Relaxed structures from a DFT study of interstitial B near the interface of amorphous SiO2 on amorphous InGaZnO4

They can include metastable forms and reference structures, such as a clean host or a free molecule. Learned potentials proposed many of the starting structures, and made any amorphous part.

A periodic cell (BGa20In20O150Si35Zn20, charge +3), relaxed in r2SCAN:
246
Lattice="11 0 0 0 11 0 0 0 26.3236" pbc="T T T"
O 1.954 2.612 0.221
O 6.352 4.406 0.186
O 7.662 9.795 0.223
Si 9.339 10.024 0.167
O 6.953 1.742 0.311
O 4.513 2.567 0.283
O 9.681 0.501 0.603
O 1.521 7.469 0.565
Zn 8.885 2.16 0.668
Zn 0.468 5.769 0.667
Ga 6.396 0.054 0.764
O 9.581 6.051 0.801
O 2.334 10.72 0.752
O 6.94 7.131 0.911
In 5.284 5.968 1.125
O 10.019 8.971 1.237
In 8.723 7.476 2.046
Ga 0.751 8.568 2.076
O 8.918 3.269 2.226
In 1.905 0.95 2.288
O 0.879 4.687 2.267
O 6.189 10.868 2.536
O 4.298 5.24 2.705
Ga 10.546 3.578 2.968
Zn 2.593 4.228 3.049
O 2.33 8.235 3.064
O 0.717 10.24 3.145
O 0.338 1.949 3.226
O 5.964 2.789 3.155
O 10.654 7.351 3.183
Zn 4.996 9.47 3.268
O 3.52 10.782 3.339
O 3.022 2.426 3.566
Zn 7.817 2.414 3.557
Ga 5.627 4.452 3.845
Zn 3.486 6.912 3.822
O 8.051 8.5 3.757
In 4.99 1.177 4.018
O 7.074 5.573 3.954
Zn 7.455 10.297 4.053
Zn 0.521 5.913 4.237
O 5.068 7.869 4.245
Ga 2.212 9.758 4.208
O 8.556 0.813 4.402
O 10.262 4.398 4.638
O 2.391 5.537 4.623
In 10.675 0.58 4.707
In 9.823 8.232 4.935
Zn 6.797 7.306 5
O 5.797 10.487 5.075
O 1.79 0.468 5.426
Ga 2.613 2.099 5.396
O 4.808 4.532 5.485
O 7.273 3.056 5.588
In 8.328 4.873 5.558
O 2.737 8.924 5.763
O 10.766 9.774 5.812
O 4.366 1.848 5.969
O 8.602 6.899 5.962
O 0.234 6.936 6.053
Zn 4.857 9.096 6.15
Ga 3.173 4.925 6.296
O 10.242 1.787 6.413
O 1.898 3.486 6.394
Zn 10.908 3.603 6.501
In 8.122 1.338 6.561
Ga 1.795 7.632 6.699
Ga 5.638 3.434 6.801
O 6.219 7.862 6.985
O 8.223 10.346 7.132
O 2.972 6.396 7.328
In 2.014 10.488 7.348
O 9.498 4.732 7.367
Ga 10.012 6.583 7.547
O 6.697 4.848 7.618
O 6.204 1.733 7.682
Zn 10.073 9.829 7.684
O 4.208 10.091 7.713
Ga 4.556 0.892 7.78
O 4.052 3.924 7.938
Ga 7.535 8.812 7.894
O 2.771 1.301 8.121
O 9.253 8.114 8.283
O 1.544 8.623 8.256
O 8.564 2.207 8.535
Ga 2.435 3.046 8.507
Zn 5.75 6.543 8.451
O 0.338 10.972 8.545
Zn 10.438 1.654 8.579
Ga 7.985 4.005 8.713
O 0.592 3.263 8.807
O 0.423 6.14 8.753
Ga 6.764 1.461 9.54
In 2.327 6.931 9.457
O 4.369 7.593 9.478
O 6.894 9.202 9.58
Ga 10.806 4.701 9.707
O 4.998 0.707 9.757
Zn 4.85 4.072 9.948
In 4.782 9.568 9.877
O 6.636 3.304 9.956
O 8.976 4.949 9.962
Zn 0.921 9.661 10.122
O 3.149 3.007 10.28
O 6.323 6.119 10.428
O 3.514 5.525 10.605
O 2.847 10.119 10.798
O 7.676 0.698 10.908
O 10.311 10.386 10.91
In 8.376 9.636 11.011
In 3.141 1.121 11.091
O 1.411 7.988 11.1
O 0.575 5.002 11.348
Ga 7.958 5.868 11.276
O 9.779 2.534 11.427
Ga 4.811 6.707 11.36
Zn 2.375 4.243 11.577
O 8.967 7.351 11.682
Ga 10.589 0.93 11.928
In 7.763 2.622 11.934
O 1.284 1.656 12.018
O 4.821 8.516 12.008
O 5.699 2.517 12.351
In 0.177 6.931 12.402
Zn 10.579 3.864 12.624
O 7.616 4.644 12.604
In 2.732 8.94 12.783
O 7.628 9.503 12.936
O 3.607 1.124 13.138
O 4.609 5.732 13.075
O 2.231 6.883 13.399
O 9.931 0.079 13.481
O 2.492 4.188 13.496
Ga 5.802 9.204 13.545
O 5.955 0.153 13.65
Si 5.128 1.551 13.564
O 10.226 5.526 13.638
Zn 8.549 7.898 13.612
O 10.445 8.415 13.723
O 1.39 10.197 13.739
Si 3.16 5.644 13.914
Zn 7.919 0.195 13.982
In 5.989 4.241 13.955
In 1.917 2.076 14.071
O 8.236 2.133 14.073
O 10.871 2.721 14.146
Si 10.871 9.911 14.18
O 6.63 7.706 14.374
O 4.115 9.211 14.488
O 5.144 2.547 14.808
Si 9.501 2.598 15.018
Si 9.794 5.503 15.203
O 8.68 6.693 15.411
O 3.506 5.678 15.485
O 9.142 4.078 15.578
O 6.413 5.293 15.597
Si 7.022 6.744 15.637
O 10.447 10.052 15.752
O 2.065 2.051 16.05
O 0.1 5.777 16.094
Si 4.088 9.701 16.06
O 9.787 1.59 16.241
O 5.432 10.584 16.232
O 7.944 10.825 16.34
O 2.784 10.55 16.442
Si 9.554 0.046 16.655
Si 3.65 5.144 17.017
O 6.683 7.465 17.035
O 4.417 3.747 17.066
O 4.237 8.472 17.078
Si 6.561 0.202 17.183
Si 2.491 0.993 17.162
O 6.347 1.793 17.362
O 2.143 5.011 17.608
Si 0.645 5.606 17.597
Si 4.996 2.526 17.919
Si 5.29 7.533 17.866
O 3.829 1.407 17.999
O 4.513 6.13 17.972
O 9.885 10.813 18.205
O 1.322 0.811 18.265
O 0.634 7.089 18.252
O 10.656 4.638 18.443
O 6.582 10.522 18.648
Si 10.935 0.722 19.059
O 10.195 2.147 19.232
O 5.752 8.113 19.316
O 5.394 3.091 19.4
O 2.646 8.3 19.523
Si 10.402 3.661 19.693
Si 1.251 7.487 19.675
Si 5.964 9.643 19.848
O 4.465 10.084 20.311
O 3.112 3.936 20.402
O 0.187 0.082 20.513
O 1.552 6.132 20.501
O 0.243 8.433 20.52
Si 4.702 3.873 20.609
O 9.12 4.165 20.575
O 0.622 3.686 20.746
O 5.183 5.415 20.779
Si 3.382 8.992 20.796
Si 1.841 4.661 21.057
O 6.882 9.787 21.169
Si 0.642 9.782 21.339
O 4.048 7.783 21.673
O 2.236 9.748 21.655
Si 5.039 6.541 21.921
O 4.995 3.095 22.008
Si 8.788 4.053 22.131
O 6.536 7.091 22.135
O 7.599 3.014 22.39
O 6.118 0.825 22.704
O 2.03 4.834 22.665
Si 6.832 10.37 22.689
Si 6.176 2.411 22.844
O 8.493 5.477 22.839
O 10.898 9.804 22.762
O 10.083 3.546 23.026
O 8.926 8.065 22.951
Si 7.812 6.923 23.064
O 8.386 10.634 23.137
O 4.489 5.773 23.286
Si 9.496 9.507 23.453
O 6.12 9.382 23.733
Si 3.078 5.179 23.817
O 5.963 2.818 24.417
Si 10.202 3.372 24.585
O 3.262 3.753 24.632
O 7.292 6.845 24.628
O 2.446 6.325 24.809
O 3.303 0.923 24.951
O 9.779 9.469 25.045
O 0.107 2.068 25.058
O 2.856 9.106 25.138
O 8.841 3.533 25.423
O 0.389 4.237 25.533
In 6.179 8.469 25.528
Si 3.293 2.43 25.551
B 0.875 2.938 25.784
Si 2.74 7.605 25.776
Si 3.334 10.516 25.843
In 8.086 5.463 25.928
Si 5.996 2.892 26.008
O 4.304 7.37 26.313
O 4.928 10.248 26.273

A periodic cell (BGa20In20O150Si35Zn20, charge +2, net moment 1 μB), relaxed in r2SCAN:
246
Lattice="11 0 0 0 11 0 0 0 26.3236" pbc="T T T"
Si 9.81 10.303 0.144
O 6.384 4.51 0.174
O 10.932 0.524 0.268
O 1.695 2.131 0.256
O 4.234 2.843 0.31
O 6.622 1.867 0.428
Zn 0.36 5.716 0.504
O 8.387 0.017 0.553
Zn 8.595 2.073 0.596
O 1.547 7.462 0.583
Ga 6.479 0.078 0.794
O 9.46 6.056 0.954
O 6.85 7.855 0.963
O 2.759 10.626 0.951
O 10.242 9.159 1.198
In 5.601 6.184 1.307
In 8.79 7.718 1.882
O 8.966 3.124 2.125
O 0.88 4.67 2.135
Ga 0.984 8.565 2.087
In 2.033 0.991 2.316
O 6.071 10.652 2.495
O 4.338 5.338 2.708
Zn 4.592 9.345 2.79
Ga 10.59 3.524 2.856
Zn 2.628 4.341 2.935
O 2.72 8.395 2.947
O 5.96 2.744 3.14
O 10.852 7.433 3.138
O 0.841 10.218 3.132
O 0.362 1.899 3.192
Zn 7.837 2.423 3.529
O 3.016 2.537 3.528
O 3.576 10.898 3.548
O 8.148 8.495 3.699
Ga 5.567 4.404 3.821
O 6.998 5.56 3.916
Zn 3.629 6.952 3.938
Zn 7.417 10.232 3.912
In 5.134 1.132 4.135
O 8.571 0.763 4.247
Zn 0.524 5.877 4.158
O 5.124 8.135 4.329
Ga 2.249 9.835 4.287
O 10.259 4.371 4.522
O 2.402 5.61 4.595
In 10.648 0.572 4.68
Zn 6.824 7.319 4.93
In 9.876 8.182 4.882
Ga 2.594 2.116 5.308
O 6.212 10.789 5.357
O 1.737 0.495 5.458
O 7.247 3.03 5.543
O 4.763 4.505 5.476
In 8.319 4.84 5.468
O 2.641 8.897 5.771
O 10.659 9.784 5.803
O 8.599 6.862 5.879
O 4.299 1.834 5.98
O 0.218 6.88 6.034
Zn 5.055 9.229 6.066
Ga 3.12 4.902 6.274
In 7.946 1.175 6.424
O 10.112 1.764 6.353
O 1.85 3.466 6.354
Zn 10.858 3.549 6.414
Ga 1.76 7.592 6.706
Ga 5.599 3.438 6.8
O 6.257 7.866 6.987
O 9.464 4.686 7.301
O 2.942 6.361 7.328
In 2.023 10.463 7.352
Ga 9.991 6.52 7.506
O 8.212 10.42 7.488
O 6.652 4.833 7.622
O 4.228 10.078 7.621
O 6.151 1.77 7.665
Zn 10.073 9.791 7.702
Ga 4.541 0.884 7.782
O 3.998 3.903 7.934
Ga 7.549 8.766 7.948
O 2.77 1.246 8.22
O 9.264 8.049 8.254
O 1.526 8.591 8.268
Zn 10.363 1.604 8.444
Zn 5.728 6.535 8.423
O 8.502 2.16 8.485
Ga 2.401 3.008 8.501
O 0.342 10.959 8.527
Ga 7.958 3.957 8.664
O 0.4 6.083 8.731
O 0.556 3.199 8.785
In 2.3 6.88 9.446
Ga 6.834 1.41 9.47
O 4.342 7.554 9.465
O 5.044 0.634 9.73
Ga 10.781 4.639 9.679
O 6.87 9.021 9.651
In 4.782 9.52 9.848
Zn 4.846 4.039 9.925
O 8.949 4.905 9.92
O 6.631 3.248 9.953
Zn 0.913 9.615 10.088
O 3.142 2.981 10.282
O 6.273 6.035 10.425
O 3.477 5.495 10.608
O 2.842 10.069 10.773
O 7.67 0.641 10.9
O 10.297 10.312 10.887
In 3.123 1.076 11.03
In 8.36 9.581 11.001
O 1.39 7.945 11.098
Ga 7.925 5.805 11.245
O 0.545 4.949 11.327
O 9.745 2.49 11.413
Ga 4.779 6.66 11.353
Zn 2.353 4.202 11.572
O 8.939 7.28 11.675
Ga 10.556 0.878 11.869
In 7.724 2.586 11.891
O 1.256 1.589 11.981
O 4.783 8.458 12.013
O 5.672 2.48 12.356
In 0.141 6.877 12.375
Zn 10.553 3.808 12.603
O 7.591 4.598 12.595
In 2.696 8.89 12.763
O 7.596 9.438 12.926
O 3.577 1.071 13.096
O 4.571 5.679 13.083
O 9.905 0.032 13.44
O 2.191 6.831 13.398
Si 5.09 1.496 13.549
O 2.453 4.135 13.494
Ga 5.766 9.149 13.535
O 5.919 0.097 13.623
O 10.198 5.468 13.618
Zn 8.514 7.831 13.596
O 10.41 8.364 13.7
O 1.358 10.145 13.744
Zn 7.89 0.153 13.895
In 5.952 4.178 13.933
Si 3.119 5.592 13.913
In 1.88 2 14.029
O 8.201 2.076 14.049
O 10.841 2.666 14.132
Si 10.83 9.861 14.154
O 6.593 7.664 14.389
O 4.079 9.158 14.487
O 5.098 2.483 14.802
Si 9.466 2.534 14.993
Si 9.757 5.435 15.176
O 8.644 6.626 15.392
O 3.45 5.634 15.492
O 9.101 4.013 15.555
O 6.37 5.232 15.58
Si 6.988 6.679 15.63
O 10.375 9.996 15.721
O 2.033 1.971 16.012
O 0.062 5.704 16.07
Si 4.057 9.653 16.052
O 9.746 1.53 16.222
O 5.373 10.58 16.21
O 7.888 10.784 16.367
O 2.737 10.47 16.454
Si 9.5 10.99 16.643
Si 3.593 5.106 17.023
O 6.668 7.376 17.048
Si 2.448 0.928 17.14
O 4.352 3.704 17.076
O 4.245 8.437 17.082
Si 6.499 0.177 17.178
O 6.293 1.768 17.384
O 2.086 4.986 17.622
Si 0.579 5.56 17.583
Si 4.929 2.484 17.932
Si 5.274 7.474 17.871
O 3.776 1.351 17.988
O 4.468 6.086 17.978
O 1.28 0.765 18.246
O 0.548 7.062 18.202
O 9.859 10.745 18.189
O 10.58 4.601 18.429
O 6.48 10.482 18.637
Si 10.893 0.677 19.036
O 10.135 2.093 19.175
O 5.733 8.055 19.325
O 5.289 3.037 19.427
O 2.578 8.199 19.523
Si 1.138 7.457 19.637
Si 10.316 3.603 19.666
Si 5.892 9.596 19.842
O 4.384 9.984 20.317
O 3.036 4.021 20.387
O 0.145 8.445 20.449
O 0.162 0.073 20.508
O 9.01 4.055 20.532
O 1.344 6.103 20.481
Si 4.609 3.827 20.64
O 0.551 3.619 20.703
Si 3.316 8.877 20.801
O 5.208 5.325 20.856
Si 1.716 4.653 21.04
O 6.811 9.809 21.151
Si 0.584 9.749 21.314
O 3.988 7.672 21.682
O 2.17 9.645 21.652
O 4.791 2.992 22.025
Si 4.971 6.431 22.004
Si 8.698 3.995 22.103
O 6.433 7.017 22.339
O 7.372 3.141 22.402
O 1.872 4.852 22.639
O 8.539 5.478 22.749
O 10.849 9.758 22.746
Si 6.799 10.402 22.665
O 6.076 0.845 22.779
Si 6.015 2.44 22.909
O 9.94 3.376 22.947
O 8.84 8.07 23.02
Si 7.803 6.848 23.143
O 8.365 10.664 23.054
O 4.34 5.644 23.319
Si 9.432 9.522 23.43
O 6.143 9.373 23.702
Si 2.878 5.141 23.839
O 5.74 2.874 24.466
Si 10.228 3.401 24.522
O 2.865 3.713 24.667
O 7.393 6.7 24.735
O 0.153 2.083 24.803
O 2.334 6.364 24.781
O 3.324 0.91 25.018
O 9.696 9.604 25.037
O 10.71 4.788 25.19
O 2.94 9.103 25.185
O 8.789 3.153 25.32
In 6.019 8.306 25.376
Si 3.047 2.422 25.602
In 8.375 5.181 25.816
Si 2.76 7.571 25.79
Si 3.511 10.494 25.874
B 0.569 1.553 25.962
Si 5.764 3.056 26.064
O 5.143 10.237 26.134
O 4.314 7.246 26.267

A periodic cell (BGa20In20O150Si35Zn20, charge +2, net moment 1 μB), relaxed in r2SCAN:
246
Lattice="11 0 0 0 11 0 0 0 26.3236" pbc="T T T"
Si 9.275 9.911 0.047
O 10.012 0.446 0.123
O 6.659 4.423 0.111
O 7.633 10.047 0.081
O 1.425 0.153 0.187
O 4.651 2.785 0.225
O 6.94 1.702 0.292
O 4.353 10.672 0.259
O 1.411 7.604 0.485
Zn 0.413 5.778 0.613
Ga 6.134 0.114 0.719
Zn 8.836 2.064 0.697
O 2.246 2.724 0.881
In 5.209 5.931 0.891
O 9.496 6.035 0.987
O 6.635 7.477 1.097
O 9.854 9.057 1.28
In 8.55 7.482 2.045
Ga 0.753 8.575 2.06
O 8.902 3.183 2.205
In 1.908 1.153 2.316
O 0.843 4.821 2.337
Zn 2.651 4.076 2.405
O 6.038 10.689 2.46
O 4.192 5.308 2.651
Zn 4.603 9.32 2.716
O 2.567 8.421 2.834
Ga 10.504 3.644 2.95
O 0.748 10.291 2.986
O 5.898 2.792 3.115
O 0.229 1.978 3.185
O 10.741 7.443 3.183
O 3.445 10.924 3.184
Zn 7.75 2.45 3.574
O 2.988 2.567 3.603
Zn 3.546 6.954 3.744
Ga 5.51 4.476 3.763
O 8.04 8.508 3.767
O 6.967 5.597 3.94
Zn 7.313 10.26 3.947
In 4.96 1.168 4.012
Ga 2.189 9.859 4.131
Zn 0.569 5.911 4.173
O 5.033 8.125 4.216
O 8.495 0.777 4.281
O 10.19 4.471 4.601
In 10.594 0.609 4.667
O 2.345 6.068 4.926
Zn 6.714 7.356 4.939
In 9.795 8.206 4.932
O 5.953 10.774 5.233
O 1.742 0.537 5.334
Ga 2.552 2.196 5.372
O 4.728 4.548 5.437
O 7.224 3.057 5.543
In 8.229 4.919 5.55
O 2.652 8.991 5.666
O 10.731 9.806 5.73
O 4.291 1.887 5.946
O 8.501 6.938 5.958
Zn 4.891 9.235 5.992
O 0.142 6.95 6.09
O 10.122 1.812 6.347
Ga 3.146 4.986 6.311
O 1.818 3.583 6.354
Zn 10.815 3.627 6.432
In 7.96 1.245 6.453
Ga 1.851 7.527 6.516
Ga 5.566 3.431 6.736
O 6.138 7.897 6.944
O 8.223 10.321 7.15
In 1.959 10.451 7.249
O 9.421 4.739 7.345
O 3.022 6.419 7.426
O 6.128 1.749 7.646
O 6.621 4.846 7.571
Ga 9.994 6.578 7.568
Zn 10.067 9.766 7.63
O 4.17 10.1 7.622
Ga 4.482 0.907 7.716
Ga 7.499 8.776 7.848
O 3.99 3.902 7.91
O 2.691 1.292 8.053
O 1.495 8.577 8.128
O 9.208 8.094 8.306
Zn 10.351 1.618 8.442
Zn 5.63 6.57 8.375
O 8.475 2.176 8.471
Ga 2.361 3.031 8.477
O 0.3 10.953 8.48
Ga 7.929 3.991 8.647
O 0.518 3.213 8.787
O 0.373 6.088 8.775
In 2.261 6.957 9.404
Ga 6.729 1.467 9.479
O 4.322 7.616 9.501
O 6.845 9.196 9.532
O 4.947 0.714 9.711
Ga 10.75 4.641 9.708
In 4.737 9.59 9.797
O 6.582 3.305 9.924
Zn 4.793 4.087 9.876
O 8.917 4.894 9.942
Zn 0.892 9.665 10.044
O 3.091 3.002 10.248
O 6.271 6.118 10.388
O 3.464 5.532 10.573
O 2.806 10.12 10.757
O 7.625 0.703 10.87
In 8.339 9.643 10.924
O 10.28 10.381 10.869
In 3.115 1.12 11.062
O 1.355 7.998 11.07
Ga 7.904 5.853 11.224
O 0.517 4.973 11.35
Ga 4.762 6.72 11.313
O 9.751 2.531 11.434
Zn 2.338 4.253 11.544
O 8.941 7.31 11.656
Ga 10.563 0.919 11.885
In 7.725 2.641 11.869
O 1.258 1.633 12.013
O 4.768 8.516 12.012
O 5.679 2.492 12.337
In 0.126 6.915 12.364
Zn 10.545 3.851 12.647
O 7.579 4.645 12.579
In 2.696 8.929 12.743
O 7.578 9.493 12.847
O 3.587 1.105 13.116
O 4.57 5.733 13.055
O 9.912 0.064 13.448
O 2.187 6.873 13.372
O 2.462 4.177 13.469
Ga 5.76 9.199 13.523
Si 5.106 1.535 13.552
Zn 8.507 7.899 13.556
O 5.93 0.137 13.679
O 10.225 5.517 13.668
O 10.398 8.401 13.7
O 1.364 10.167 13.737
Zn 7.905 0.196 13.832
In 5.949 4.237 13.914
Si 3.121 5.638 13.887
In 1.895 2.064 14.047
O 8.21 2.114 14.041
O 10.845 2.7 14.164
Si 10.839 9.892 14.158
O 6.634 7.731 14.364
O 4.084 9.21 14.497
O 5.114 2.543 14.787
Si 9.458 2.568 15.009
Si 9.758 5.478 15.22
O 8.652 6.674 15.426
O 3.447 5.67 15.468
O 9.088 4.05 15.566
O 6.364 5.305 15.552
Si 6.997 6.744 15.617
O 10.417 10.04 15.73
O 2.077 2.052 16.029
Si 4.058 9.683 16.069
O 9.729 1.565 16.242
O 0.037 5.715 16.162
O 5.416 10.532 16.294
O 7.929 10.756 16.429
O 2.772 10.556 16.471
Si 9.532 0.016 16.662
O 4.426 3.737 17.008
Si 3.625 5.113 16.986
O 6.629 7.454 17.016
O 4.163 8.437 17.079
Si 6.548 0.165 17.229
Si 2.494 1.015 17.161
O 6.344 1.764 17.353
O 2.132 4.932 17.605
Si 0.63 5.516 17.64
Si 5.238 7.507 17.849
Si 5.009 2.538 17.889
O 3.827 1.436 18.007
O 4.476 6.097 17.961
O 9.929 10.777 18.2
O 1.322 0.874 18.271
O 0.645 6.99 18.32
O 10.679 4.541 18.523
O 6.547 10.537 18.73
Si 10.953 0.686 19.073
O 10.161 2.072 19.337
O 5.443 3.161 19.334
O 5.711 8.089 19.296
O 2.665 8.154 19.622
Si 1.252 7.368 19.75
Si 10.477 3.574 19.791
Si 5.907 9.6 19.87
O 4.403 10.039 20.323
O 3.225 3.939 20.5
O 0.259 10.991 20.497
Si 4.821 3.883 20.615
O 1.513 6.02 20.595
O 0.245 8.343 20.564
O 0.775 3.503 20.743
O 9.309 4.145 20.784
O 5.281 5.425 20.843
Si 3.397 8.899 20.863
Si 1.9 4.561 21.14
O 6.767 9.647 21.243
Si 0.657 9.7 21.355
O 2.237 9.629 21.732
O 4.168 7.765 21.752
O 5.22 3.043 21.939
Si 5.089 6.476 22.047
Si 9.008 3.82 22.325
O 7.821 2.745 22.406
O 6.601 6.927 22.397
O 2.033 4.732 22.749
O 6.14 0.74 22.771
Si 6.327 2.327 22.836
O 10.87 9.76 22.763
Si 6.752 10.246 22.755
O 9.057 7.818 22.86
O 8.553 5.194 23.128
O 10.3 3.28 23.163
Si 7.947 6.708 23.209
O 8.324 10.365 23.176
O 4.436 5.721 23.36
Si 9.493 9.287 23.401
Si 2.956 5.316 23.917
O 5.953 9.375 23.858
O 6.096 2.855 24.356
O 2.329 6.665 24.597
Si 10.525 3.288 24.764
O 7.6 6.812 24.813
O 3.097 1.323 25.003
O 3.046 4.114 25.029
O 9.753 9.215 25.011
O 2.609 9.389 25.119
O 0.393 1.947 25.232
O 9.021 3.134 25.422
O 0.04 4.681 25.366
In 6.247 8.335 25.542
Si 2.632 7.83 25.691
Si 2.977 10.855 25.718
In 8.53 5.164 25.778
Si 3.177 2.737 25.868
Si 6.127 2.967 25.942
B 0.306 0.85 26.007
O 4.186 7.61 26.213

A periodic cell (BGa20In20O150Si35Zn20, charge +1), relaxed in r2SCAN:
246
Lattice="11 0 0 0 11 0 0 0 26.3236" pbc="T T T"
O 4.363 7.467 0.093
O 6.319 4.355 0.217
Si 10.011 10.356 0.213
O 0.353 0.347 0.333
O 1.736 2.243 0.285
O 4.291 2.66 0.342
O 6.739 1.718 0.415
O 7.325 9.103 0.356
Zn 0.361 5.772 0.518
Zn 8.653 2.201 0.634
O 1.585 7.482 0.601
O 8.772 0.277 0.708
O 9.46 6.272 0.715
Ga 6.749 10.854 0.719
O 3.045 10.729 1.025
O 10.288 9.12 1.22
In 5.817 6.277 1.437
In 8.523 7.875 1.574
Ga 0.953 8.546 2.098
O 8.908 3.315 2.171
O 0.846 4.74 2.198
In 1.995 1.05 2.29
Zn 4.294 9.664 2.336
O 6.002 10.656 2.423
O 4.35 5.379 2.682
Ga 10.567 3.575 2.883
Zn 2.63 4.432 2.914
O 2.758 8.479 2.904
O 0.259 1.897 3.105
O 5.92 2.73 3.137
O 0.846 10.245 3.115
O 10.966 7.403 3.182
Zn 7.809 2.437 3.486
O 2.91 2.617 3.519
O 8.124 8.47 3.536
O 3.508 0.01 3.604
Ga 5.51 4.387 3.802
Zn 7.341 10.179 3.831
Zn 3.682 7.034 3.891
O 6.966 5.489 3.974
In 5.175 1.089 4.123
O 8.504 0.754 4.18
Zn 0.558 5.864 4.191
Ga 2.237 9.859 4.277
O 5.148 8.137 4.409
In 10.591 0.571 4.611
O 10.271 4.373 4.58
O 2.444 5.695 4.612
In 9.826 8.141 4.752
Zn 6.808 7.291 4.866
Ga 2.58 2.107 5.278
O 6.256 10.777 5.366
O 1.655 0.519 5.468
O 4.731 4.457 5.469
In 8.299 4.825 5.478
O 7.227 3.008 5.553
O 10.461 9.791 5.718
O 8.553 6.877 5.822
O 2.546 8.918 5.768
O 4.274 1.788 5.957
O 0.172 6.902 6.042
Zn 5.071 9.198 6.061
O 10.06 1.755 6.314
Ga 3.114 4.915 6.254
In 7.908 1.128 6.37
O 1.851 3.465 6.36
Zn 10.838 3.534 6.416
Ga 1.73 7.578 6.699
Ga 5.6 3.426 6.784
O 6.25 7.869 7.066
O 9.439 4.705 7.31
O 2.907 6.35 7.342
In 2.004 10.463 7.335
Ga 9.965 6.541 7.49
O 6.132 1.76 7.648
O 6.633 4.829 7.618
Zn 10.021 9.8 7.625
O 4.215 10.066 7.595
O 8.15 10.48 7.621
Ga 4.523 0.874 7.756
O 3.997 3.886 7.931
Ga 7.527 8.783 7.995
O 2.754 1.229 8.234
O 9.245 8.063 8.248
O 1.518 8.589 8.27
Zn 10.328 1.589 8.398
Zn 5.729 6.533 8.438
O 8.487 2.173 8.482
Ga 2.377 3.005 8.454
O 0.3 10.942 8.484
Ga 7.939 3.96 8.656
O 0.368 6.093 8.735
O 0.527 3.194 8.758
Ga 6.844 1.394 9.428
In 2.277 6.873 9.441
O 4.319 7.548 9.481
O 5.038 0.622 9.711
Ga 10.756 4.636 9.661
O 6.851 8.995 9.708
In 4.763 9.517 9.829
O 6.608 3.236 9.94
Zn 4.817 4.018 9.892
O 8.926 4.898 9.926
Zn 0.88 9.601 10.047
O 3.101 2.981 10.256
O 6.26 6.033 10.43
O 3.456 5.487 10.603
O 2.816 10.066 10.753
O 7.654 0.648 10.892
O 10.29 10.315 10.888
In 3.099 1.073 10.987
In 8.349 9.604 11.006
O 1.365 7.947 11.095
Ga 7.911 5.808 11.245
O 0.513 4.948 11.318
Ga 4.756 6.66 11.339
O 9.726 2.494 11.42
Zn 2.321 4.196 11.55
O 8.935 7.271 11.69
Ga 10.539 0.884 11.864
In 7.699 2.593 11.861
O 1.238 1.59 11.967
O 4.758 8.457 12.011
O 5.653 2.497 12.346
In 0.121 6.88 12.373
Zn 10.523 3.821 12.603
O 7.589 4.598 12.597
In 2.674 8.898 12.738
O 7.586 9.442 12.933
O 3.558 1.075 13.06
O 4.553 5.679 13.077
O 9.892 0.037 13.441
O 2.174 6.835 13.39
Si 5.066 1.499 13.524
O 2.431 4.137 13.474
Ga 5.744 9.153 13.518
O 5.899 0.103 13.591
O 10.214 5.475 13.647
Zn 8.502 7.837 13.598
O 10.399 8.371 13.715
O 1.347 10.153 13.741
Zn 7.87 0.161 13.89
In 5.933 4.173 13.916
Si 3.098 5.591 13.897
In 1.865 2.005 14.002
O 8.179 2.079 14.041
O 10.822 2.673 14.128
Si 10.82 9.872 14.157
O 6.567 7.664 14.374
O 4.053 9.175 14.471
O 5.068 2.478 14.785
Si 9.442 2.543 14.981
Si 9.737 5.439 15.194
O 8.619 6.631 15.387
O 9.066 4.018 15.545
O 3.417 5.624 15.48
O 6.348 5.231 15.562
Si 6.96 6.679 15.613
O 10.384 10.024 15.731
O 2.05 2.002 15.983
Si 4.038 9.675 16.033
O 0.01 5.688 16.135
O 9.728 1.557 16.223
O 5.365 10.592 16.171
O 7.888 10.789 16.346
O 2.726 10.499 16.451
Si 9.496 0.017 16.644
Si 3.571 5.096 17.009
O 6.633 7.373 17.029
Si 6.491 0.183 17.143
Si 2.443 0.966 17.124
O 4.373 3.719 17.067
O 4.224 8.46 17.064
O 6.293 1.773 17.349
O 2.071 4.922 17.613
Si 0.578 5.536 17.629
Si 4.941 2.494 17.921
Si 5.24 7.485 17.853
O 3.773 1.374 17.979
O 4.418 6.107 17.957
O 1.254 0.838 18.214
O 0.623 7.048 18.218
O 9.844 10.802 18.197
O 10.591 4.616 18.532
O 6.457 10.481 18.591
Si 10.898 0.709 19.052
O 10.145 2.119 19.29
O 5.717 8.062 19.298
O 5.332 3.035 19.409
O 2.636 8.223 19.543
Si 1.218 7.441 19.653
Si 10.353 3.628 19.789
Si 5.919 9.597 19.819
O 3.09 3.945 20.427
O 4.436 9.997 20.368
O 0.221 0.035 20.479
O 1.465 6.082 20.474
O 0.196 8.399 20.463
Si 4.677 3.825 20.64
O 9.091 4.114 20.704
O 0.618 3.63 20.786
O 5.215 5.349 20.797
Si 3.365 8.884 20.84
Si 1.809 4.646 21.091
O 6.923 9.809 21.061
Si 0.605 9.72 21.318
O 4.056 7.673 21.689
O 2.191 9.622 21.684
O 4.941 3.036 22.028
Si 5.058 6.438 21.978
O 6.566 6.963 22.222
Si 8.8 3.993 22.286
O 7.521 3.055 22.535
Si 6.785 10.347 22.597
O 6.098 0.81 22.667
O 2.003 4.904 22.673
O 10.808 9.748 22.706
Si 6.106 2.388 22.927
O 8.549 5.436 23.011
O 10.091 3.435 23.087
O 8.306 10.582 23.147
Si 7.794 6.844 23.239
O 8.878 8.032 23.218
O 4.474 5.662 23.314
O 5.985 9.283 23.473
Si 9.456 9.523 23.519
Si 3.008 5.201 23.88
O 5.781 2.72 24.489
Si 10.39 3.481 24.67
O 3.03 3.783 24.716
O 2.525 6.461 24.791
O 7.186 6.742 24.768
O 3.171 0.956 24.959
O 0.011 1.979 24.974
O 9.859 9.743 25.068
O 2.888 9.195 25.226
O 0.22 4.679 25.275
In 5.928 8.446 25.288
O 8.92 3.405 25.44
Si 3.08 2.459 25.616
Si 2.817 7.659 25.848
Si 3.553 10.59 25.815
In 8.119 5.24 25.934
O 5.168 10.407 25.93
B 0.673 1.512 26.032
Si 5.813 2.875 26.099
